DFT results

crystal  symmetry  functional  result
Al2CNNb4  P-3m1  r2SCAN meta-GGA  number of 2p electrons per nitrogen atom in filled states 4.0; barycentre of the filled part of the N 2p band referenced to the Fermi energy -5.99 eV
Br2HPa  R3m  r2SCAN+rVV10  number of 6d electrons per protactinium atom in filled states 2.1; barycentre of the filled part of the Pa 6d band referenced to the Fermi energy -5.21 eV; number of 5f electrons per protactinium atom in filled states 2.0; barycentre of the filled part of the Pa 5f band referenced to the Fermi energy -1.11 eV; number of 1s electrons per hydrogen atom in filled states 1.0; barycentre of the filled part of the H 1s band referenced to the Fermi energy -5.50 eV
Cu4GaMn  Cmmm  r2SCAN meta-GGA  number of 3d electrons per manganese atom in filled states 5.6; barycentre of the filled part of the Mn 3d band referenced to the Fermi energy -3.03 eV; number of 3d electrons per copper atom in filled states 9.7; barycentre of the filled part of the Cu 3d band referenced to the Fermi energy -3.32 eV; number of 4s electrons per gallium atom in filled states 1.4; barycentre of the filled part of the Ga 4s band referenced to the Fermi energy -7.25 eV
Ag2Cr2GeS6  C2/m  r2SCAN meta-GGA  number of 4d electrons per silver atom in filled states 9.8; normalized first moment of the occupied Ag 4d projected density of states about the VBM -3.41 eV; number of 3d electrons per chromium atom in filled states 4.7; normalized first moment of the occupied Cr 3d projected density of states about the VBM -2.00 eV; number of 4s electrons per germanium atom in filled states 1.3; normalized first moment of the occupied Ge 4s projected density of states about the VBM -9.29 eV
GeTiY  P4/nmm  r2SCAN meta-GGA  number of 4p electrons per germanium atom in filled states 3.3; barycentre of the filled part of the Ge 4p band referenced to the Fermi energy -2.40 eV
BaMnO7P2  P21/c  r2SCAN+U  number of 5p electrons per barium atom in filled states 5.9; normalized first moment of the occupied Ba 5p projected density of states about the VBM -11.04 eV; number of 3d electrons per manganese atom in filled states 5.2; normalized first moment of the occupied Mn 3d projected density of states about the VBM -2.16 eV; number of 3p electrons per phosphorus atom in filled states 1.1; normalized first moment of the occupied P 3p projected density of states about the VBM -6.17 eV
AsAu6SiSr2  Pmmn  r2SCAN meta-GGA  number of 5d electrons per gold atom in filled states 9.7; barycentre of the filled part of the Au 5d band referenced to the Fermi energy -4.87 eV; number of 3p electrons per silicon atom in filled states 3.3; barycentre of the filled part of the Si 3p band referenced to the Fermi energy -4.20 eV; number of 4s electrons per arsenic atom in filled states 1.8; barycentre of the filled part of the As 4s band referenced to the Fermi energy -11.67 eV
In5S8  F-43m  r2SCAN meta-GGA  number of 5s electrons per indium atom in filled states 0.9; barycentre of the filled part of the In 5s band referenced to the Fermi energy -5.79 eV; number of 5p electrons per indium atom in filled states 1.5; number of 3p electrons per sulfur atom in filled states 4.6; barycentre of the filled part of the S 3p band referenced to the Fermi energy -1.97 eV
LaAgAu2  Pmmn  r2SCAN meta-GGA  number of 5d electrons per gold atom in filled states 9.6; barycentre of the filled part of the Au 5d band referenced to the Fermi energy -4.66 eV
Sr2Ag4SnGe3  P-4m2  r2SCAN meta-GGA  number of 4d electrons per silver atom in filled states 9.8; barycentre of the filled part of the Ag 4d band referenced to the Fermi energy -5.14 eV; number of 5s electrons per tin atom in filled states 1.6; barycentre of the filled part of the Sn 5s band referenced to the Fermi energy -7.20 eV; number of 5p electrons per tin atom in filled states 3.0; barycentre of the filled part of the Sn 5p band referenced to the Fermi energy -2.85 eV
As2Ni7V  I4/mmm  r2SCAN meta-GGA  number of 3d electrons per vanadium atom in filled states 3.9; barycentre of the filled part of the V 3d band referenced to the Fermi energy -2.82 eV; number of 3d electrons per nickel atom in filled states 8.8; barycentre of the filled part of the Ni 3d band referenced to the Fermi energy -2.50 eV; number of 4s electrons per arsenic atom in filled states 1.6; barycentre of the filled part of the As 4s band referenced to the Fermi energy -12.81 eV
C12H16Cl2N2O  P-1  r2SCAN+rVV10  number of 2p electrons per carbon atom in filled states 2.7; normalized first moment of the occupied C 2p projected density of states about the VBM -4.97 eV; number of 1s electrons per hydrogen atom in filled states 0.6; normalized first moment of the occupied H 1s projected density of states about the VBM -5.48 eV; number of 2p electrons per oxygen atom in filled states 5.0; normalized first moment of the occupied O 2p projected density of states about the VBM -3.03 eV
Cl6In2Th  P21/c  r2SCAN+rVV10  number of 3p electrons per chlorine atom in filled states 5.3; normalized first moment of the occupied Cl 3p projected density of states about the VBM -2.51 eV
Ga3PtY2  Fmmm  r2SCAN meta-GGA  number of 4d electrons per yttrium atom in filled states 2.0; barycentre of the filled part of the Y 4d band referenced to the Fermi energy -2.60 eV; number of 5d electrons per platinum atom in filled states 8.9; barycentre of the filled part of the Pt 5d band referenced to the Fermi energy -3.49 eV; number of 4s electrons per gallium atom in filled states 1.1; barycentre of the filled part of the Ga 4s band referenced to the Fermi energy -6.95 eV
AuNTi3  Cmcm  r2SCAN meta-GGA  number of 3d electrons per titanium atom in filled states 2.8; barycentre of the filled part of the Ti 3d band referenced to the Fermi energy -2.08 eV; number of 5d electrons per gold atom in filled states 9.5; barycentre of the filled part of the Au 5d band referenced to the Fermi energy -5.48 eV; number of 2p electrons per nitrogen atom in filled states 4.2; barycentre of the filled part of the N 2p band referenced to the Fermi energy -5.32 eV
Tb3Ir4Ge13  Pm-3n  r2SCAN meta-GGA  number of 5d electrons per terbium atom in filled states 2.2; barycentre of the filled part of the Tb 5d band referenced to the Fermi energy -3.67 eV; number of 5d electrons per iridium atom in filled states 8.0; barycentre of the filled part of the Ir 5d band referenced to the Fermi energy -3.73 eV; number of 4s electrons per germanium atom in filled states 1.5; barycentre of the filled part of the Ge 4s band referenced to the Fermi energy -8.71 eV
AlPtTi2  Immm  r2SCAN meta-GGA  number of 3d electrons per titanium atom in filled states 2.9; barycentre of the filled part of the Ti 3d band referenced to the Fermi energy -1.76 eV; number of 5d electrons per platinum atom in filled states 8.9; barycentre of the filled part of the Pt 5d band referenced to the Fermi energy -4.04 eV; number of 3p electrons per aluminum atom in filled states 2.5; barycentre of the filled part of the Al 3p band referenced to the Fermi energy -3.10 eV
Ba6PtAu2  P21/c  r2SCAN meta-GGA  number of 5p electrons per barium atom in filled states 6.0; barycentre of the filled part of the Ba 5p band referenced to the Fermi energy -14.46 eV; number of 5d electrons per platinum atom in filled states 9.5; barycentre of the filled part of the Pt 5d band referenced to the Fermi energy -3.21 eV; number of 5d electrons per gold atom in filled states 9.9; barycentre of the filled part of the Au 5d band referenced to the Fermi energy -4.61 eV
Cm(SO4)F  Pnma  r2SCAN meta-GGA  Cm 6d PDOS per atom integrated over occupied states 1.0; center of gravity of occupied Cm 6d states relative to the valence band edge Ev -4.19 eV; Cm 5f PDOS per atom integrated over occupied states 7.1; center of gravity of occupied Cm 5f states relative to the valence band edge Ev -0.35 eV; number of 3p electrons per sulfur atom in filled states 1.2; normalized first moment of the occupied S 3p projected density of states about the VBM -6.61 eV
Ge3InY4  Pmm2  r2SCAN meta-GGA  number of 4d electrons per yttrium atom in filled states 2.1; barycentre of the filled part of the Y 4d band referenced to the Fermi energy -1.92 eV; number of 5s electrons per indium atom in filled states 1.1; barycentre of the filled part of the In 5s band referenced to the Fermi energy -5.81 eV; number of 5p electrons per indium atom in filled states 2.3; barycentre of the filled part of the In 5p band referenced to the Fermi energy -2.20 eV
As2Ga2Sc5  Cmce  r2SCAN meta-GGA  number of 4s electrons per arsenic atom in filled states 1.6; barycentre of the filled part of the As 4s band referenced to the Fermi energy -11.37 eV; number of 4p electrons per arsenic atom in filled states 4.1; barycentre of the filled part of the As 4p band referenced to the Fermi energy -3.34 eV
Pt4SbSi3Sr2  P-4m2  r2SCAN meta-GGA  number of 5p electrons per antimony atom in filled states 3.5; barycentre of the filled part of the Sb 5p band referenced to the Fermi energy -4.28 eV
C14H10BrMnN2O3S  P-1  r2SCAN+rVV10  number of 2p electrons per carbon atom in filled states 2.6; normalized first moment of the occupied C 2p projected density of states about the VBM -5.46 eV; number of 2p electrons per oxygen atom in filled states 4.4; normalized first moment of the occupied O 2p projected density of states about the VBM -6.18 eV; number of 3p electrons per sulfur atom in filled states 3.8; normalized first moment of the occupied S 3p projected density of states about the VBM -2.93 eV
Ga12PtTb4  Im-3m  r2SCAN meta-GGA  number of 5d electrons per terbium atom in filled states 2.4; barycentre of the filled part of the Tb 5d band referenced to the Fermi energy -2.83 eV; number of 5d electrons per platinum atom in filled states 8.9; barycentre of the filled part of the Pt 5d band referenced to the Fermi energy -4.10 eV; number of 4s electrons per gallium atom in filled states 1.1; barycentre of the filled part of the Ga 4s band referenced to the Fermi energy -6.50 eV